a shorted capacitor of wurtzite Al0.67Sc0.33N (0001) between Si-ended NiSi2(111) electrodes, 8 cation planes thick, ordered alloy with zigzag chains of the rarer cation, fluorite-type NiSi2 strained to fit the film, abrupt single-domain model, polarized from bottom to top, with one N moved from the film's outermost layer into the electrode at the top interface, one per 83 Å², neutral cell / PBEsol on r²SCAN+rVV10 geometries (remark: not checked against measurements; includes the electrode's rearranging) / film-to-electrode N transfer energy ΔE: 4.13 eV
a shorted capacitor of wurtzite AlN (0001) between W(110) electrodes, 8 cation planes thick, bcc W strained to fit the film, abrupt single-domain model, polarized from bottom to top, with one N moved from the film's outermost layer into the electrode at the bottom interface, one per 42 Å², neutral cell / LDA on r²SCAN+rVV10 geometries (remark: not checked against measurements) / film-to-electrode N transfer energy ΔE: 2.99 eV